DFT results

HSE06 hybrid DFT run on monoclinic HfO2 (P21/c), Ca on Hf's site next to Ta on Hf's site, charge 0, spin 1/2, about C1 symmetry, nucleus: Hf with 7 O at 2.02 to 2.36 Å, 2.04 Å from the atom with the most spin (remark: this charge is never the stable one) finished: site spin magnetisation (Voronoi-cell integration) = -0.016 electrons, PAW-sphere s spin population of the atom = -0.001 electrons, p-orbital spin population in the atom's PAW sphere = -0.001 electrons, N_d↑ − N_d↓ in the atom's PAW sphere = -0.015 electrons
HSE06 hybrid DFT run on 4H-SiC, C-Mg pair (C_{Si}–Mg_{Si}), 4H polytype, charge +1, spin 3/2, on the hexagonal site of Si and the quasi-cubic site of Si, about Cs symmetry, nucleus: Si with 4 C at 1.85 to 1.89 Å, 4.48 Å from the atom with the most spin, mean of 2 alike finished: site spin magnetisation (Voronoi-cell integration) = 0.004 electrons, PAW-sphere s spin population of the atom = -0.003 electrons, p-orbital spin population in the atom's PAW sphere = -0.002 electrons, N_d↑ − N_d↓ in the atom's PAW sphere = 0.009 electrons